First-principles data

α-cristobalite SiO2(101) with 4.9 single silanols per nm², reaction O-H* + Hf(MeCp)2Me(OMe) → O-Hf(MeCp)2(OMe)* + CH4 (first ligand exchange), 1.63 nm² cell by HSE06-D3(BJ)//r2SCAN+rVV10 (remark: r2SCAN+rVV10 missed its lab check on barriers; a higher saddle may lie on the way) -> activation barrier (from the adsorbed state) 1.10 eV, transition-state energy (relative to the separated reactants) -0.19 eV, reverse barrier (from the adsorbed products) 2.48 eV, overall barrier (largest rise from any state to a later one, desorption included) 1.10 eV
slab model of the tetragonal HfO₂ (101) surface (P42/nmc, free-standing, 6 cation layers), indexed on a 3.6 × 3.6 × 5.2 Å cell, 1×2 cell, bare, doped with 2 Y for Hf and 1 O vacancy per 89 Å² cell, dopants in the outermost cation layer by r2SCAN+rVV10 (remark: this method missed its lab check; the doped film is only metastable; the doped film is only metastable with the dopants in the middle) -> segregation energy from the film's middle (negative if favorable) -0.891 eV per Y
clean ruthenium (0001) surface, reaction Ru(cymene)(chd) → Ru(cymene)* + chd* (Ru(cymene)(chd) = (1,3-cyclohexadiene)(p-cymene)ruthenium), 1.01 nm² cell, gas at 10 Pa by transition-state theory on rev-vdW-DF2//r2SCAN+rVV10 (remark: this method missed its lab check on sticking probabilities; a higher saddle may lie on the way; crowded by its periodic images) -> log10 of the reverse rate constant in s⁻¹ (250 °C) -0.1, log10 of the reaction probability per collision (250 °C) 0.0
SrPdIn₂ in Cmcm, orthorhombic, r2SCAN structure, axes a < c < b by r2SCAN + spin-orbit coupling -> ballistic conductance per area (across the (111) plane) 0.395 ×10¹⁵ S/m²
CHN₄ monoanion in an aqueous medium, singlet; ligand, in any protonation state: tetrazolate by B3LYP-D4/C-PCM with no outer waters -> zero-point energy 88.4 kJ/mol
C in Fd3̄m, cubic, substitutional hafnium (HfC) by DD-RSH-CAM -> distance from the Hf atom to its nearest neighbour, C (charge +1) 1.89 Å, displacement of the Hf atom from the lattice site (charge +1) 0.44 Å, distance from the Hf atom to its nearest neighbour, C (charge 0) 1.87 Å, displacement of the Hf atom from the lattice site (charge 0) 0.47 Å, distance from the Hf atom to its nearest neighbour, C (charge -1) 1.90 Å, displacement of the Hf atom from the lattice site (charge -1) 0.07 Å
BN in F4̄3m, cubic, lanthanum on the boron site (LaB), neutral, 1e20 defects/cm³ by HSE06 (partly with r2SCAN force constants) + T-matrix and Boltzmann transport (remark: the same calculation in r2SCAN missed its lab check; from a small supercell, whose images affect the defect strongly) -> lattice thermal conductivity at 200 K 316 W/(m K), lattice thermal conductivity at 400 K 253 W/(m K), lattice thermal conductivity at 600 K 229 W/(m K)
pristine NiAl(110), N atom (bonded to 2 C and Hf, and to Al of the surface) of intact adsorbed HfCp(NMe2)3, coverage 1.08 per nm² by r2SCAN ΔSCF on r2SCAN+rVV10 geometries (remark: its lab check passed, but had no case like this; the hole is probably overscreened in this small cell) -> core-level N 1s binding energy (from the Fermi level, calibrated to one measured line) 398.83 eV
clean copper (111) surface, reaction RuO4 → RuO4* (between the inhibitors) at a full inhibitor layer of 1-hexyne (bound by BuCCH → C6H9* + ½ H2; 6.1 per nm²), 1.48 nm² cell, gas at 10 Pa by transition-state theory on optB88-vdW//r2SCAN+rVV10 (remark: not checked against measurements; each molecule is taken to wait as the bound ion; from a constrained structure, not a true saddle; the adsorbed precursor is ionized, so this holds only at about one per cell; the inhibitors move aside, over an unknown barrier; the top may be a constrained point on the way into the layer; with estimated vibrations) -> log10 of the rate constant of the reaction from the adsorbed state in s⁻¹ (250 °C) -1.6
m-HfO₂, boron interstitial (Bᵢ), charge 0, spin 1/2, about C1 symmetry, nucleus: Hf with 7 O at 2.06 to 2.36 Å and 1 B at 2.39 Å, 2.39 Å from the atom with the most spin by DD-PBE0 on HSE06 geometries (remark: hardly checked against measurements for such a metal; this charge is never the stable one; the orbital term is left out, and may be large; the isotropic part lacks core polarization) -> isotropic ¹⁷⁷Hf hyperfine coupling a -24.2 MHz, axial ¹⁷⁷Hf hyperfine coupling b (A∥ = a + 2b) -0.86 MHz
hydroxylated m-ZrO₂(1̄11) with 4.5 bridging OH/nm², reaction O-H* + MoO2Cl2 → O-MoO2Cl* + HCl at a full inhibitor layer of butanal (bound by butanal + H* → C4H9O*; 3.0 per nm²), less one molecule per cell,, 1.33 nm² cell by HSE06-D3(BJ)//r2SCAN+rVV10 (remark: not checked against measurements; from a constrained structure, not a true saddle; the products lie above the transition state) -> transition-state energy (relative to the separated reactants) -1.49 eV, shift of the transition-state energy by the inhibitor (inhibited less uninhibited surface, each at its best site) 0.84 eV
CH₃CH₂CHCH₂* on Si-terminated PtSi(011) (setting with b < a < c) by RPBE//rev-vdW-DF2 (remark: the same calculation in rev-vdW-DF2 missed its lab check) -> adsorption energy (negative if bound) -0.98 eV, formation energy (against CH4(g) and H2(g)) 2.85 eV
elementary step H₂* → 2 H* on RhAl(110) with mixed Al/Rh termination by rev-vdW-DF2 (remark: not checked against measurements) -> reaction energy (each species adsorbed separately) -0.47 eV
TlMo3Te3 in P63/m, r2SCAN structure by LAK + Boltzmann transport with a constant relaxation time (remark: the same calculation in r2SCAN missed its lab check on Hall coefficients for a constant mean free path; without dispersion, so weakly bound layers or chains may lie too far apart; its Fermi surface is small, so slight doping could change this greatly; a component's sign depends on the scattering that is assumed; so anisotropic that a polycrystal's value can lie far from the mean; numerically unsure, as it hardly conducts in one direction) -> ordinary weak-field Hall coefficient at 295 K (negative if electron-like) (field along a) 22.5 ×10⁻¹⁰ m³/C, ordinary weak-field Hall coefficient at 295 K (negative if electron-like) (field along c) -1550 ×10⁻¹⁰ m³/C, ordinary weak-field Hall coefficient at 295 K (negative if electron-like) (averaged over directions) -502 ×10⁻¹⁰ m³/C
TiN in Fm-3m, cleavage on the (111) plane, with a stepped cut in a cell of 5.98 × 5.98 Å at 60° by PBEsol on rescaled r2SCAN geometries (remark: not checked against measurements) -> relaxed work of separation (both faces together, for the lowest structure found in r2SCAN) 5.90 J/m²
Ni/NiSi(010) (single adatom, clean surface, Pnma setting with b shortest) by rev-vdW-DF2 (remark: the same calculation in r2SCAN+rVV10 missed its lab check on metal adatoms; the program warned about an electronic state; the thin slab distorts; the surface is metastable, as it has a lower form) -> adsorption energy from the free atom (negative if bound) -5.421 eV
amorphous Ga-Zn-O with Ga:Zn = 1:1, Zn atom (neighbours O at 1.90, 1.94, 2.02 and 2.15 Å; nearest metal Ga at 3.05 Å; 6.2 Å from the defect) at an O vacancy holding one H (charge 0; as H on metal; the missing O was bonded to 1 Ga and 3 Zn; nearest metals Zn at 1.7 Å, Zn at 2.0 Å, Ga at 2.2 Å, Zn at 2.3 Å and Ga at 3.3 Å) by LAK on r2SCAN geometries (remark: not checked against measurements; a learned potential made the glass; the isotropic part lacks core polarization; this form is never the stable one in HSE06) -> isotropic ⁶⁷Zn hyperfine coupling 18.5 MHz, principal ⁶⁷Zn hyperfine value (smallest in size) 17.6 MHz, principal ⁶⁷Zn hyperfine value (middle in size) 17.9 MHz, principal ⁶⁷Zn hyperfine value (largest in size) 20.0 MHz
low-density a-InGaZnO₄ (ρ = 4.75 g/cm³), In atom (bonded to 5 O at 2.12 to 2.24 Å), defect-free, quenched sample 7 by LAK on r2SCAN geometries (remark: such values missed their lab check, which had only other elements; a learned potential made the glass) -> quadrupole coupling C_Q of ¹¹⁵In -145 MHz
a free-standing (101) film of 6 cation layers cut from rutile (P42/mnm) TiO2, 2×1 cell, with 3 H2O taken up on each face per 50 Å² cell by r2SCAN+rVV10 (remark: not checked against measurements) -> surface stress along the cell's 9.17 Å edge (positive if tensile) -0.52 N/m, surface stress perpendicular to the cell's 9.17 Å edge (positive if tensile) -0.44 N/m, magnitude of the shear surface stress along the cell's 9.17 Å edge 0.09 N/m
wurtzite AlN alloyed with Mg and Hf at 8.33% and 8.33% of the cation sites, respectively, (0001) film at -1% biaxial strain, one quasi-random Al40Mg4Hf4N48 cell, single domain by r2SCAN meta-GGA (remark: not checked against measurements) -> piezoelectric constant e33 1.63 C/m², piezoelectric constant e31 -0.69 C/m², piezoelectric constant e15 -0.37 C/m², piezoelectric constant e31,f of a clamped film -1.26 C/m²
β-Si3N4(0001) with 6.0 NH2 and 6.0 NH per nm², etch step (*N)SiF3 + MeOH(g) → *NH + SiF3(OCH3)(g) (MeOH breaking the last Si-N back bond; once the site has reacted with 2 HF; the site also has a dative bond), 1.50 nm² cell by r2SCAN+rVV10 (remark: the reference surface relaxed to a lower form) -> zero-point correction to the activation barrier (from the adsorbed state) -0.07 eV, zero-point correction to the transition-state energy (relative to the separated reactants) -0.02 eV, zero-point correction to the adsorption energy before reaction 0.05 eV, zero-point correction to the reaction energy (from the separated reactants to the separated products) 0.03 eV
gas-phase reaction AlF3(NHMe2) → AlF3 + HNMe2 by CCSD(T)//PBE0-D3(BJ) -> bond dissociation enthalpy at 298 K 187.6 kJ/mol
amorphous In-Ga-O with In:Ga = 1:1, O atom (neighbours Ga at 1.84 Å (which has 4 O), Ga at 1.85 Å (4 O), In at 2.10 Å (6 O)), defect-free, quenched sample 4, 1 eV broadening, energy scale calibrated to ZnO's measured peak by LAK with a full core hole on r2SCAN geometries (remark: not checked against measurements; a learned potential made the glass) -> peak cross-section of the O K-edge absorption (1st of 3 peaks) 0.92 Mb, peak cross-section of the O K-edge absorption (2nd of 3 peaks) 0.91 Mb, peak cross-section of the O K-edge absorption (3rd of 3 peaks) 0.39 Mb
dissociative electron attachment to gas-phase ZrClBr₂ yielding ZrBr₂⁻ + Cl by r2SCAN-D4//ωB97X-D3(BJ) (remark: not checked against measurements; a ground state's spin is unsure) -> thermochemical threshold energy at 0 K 4.07 eV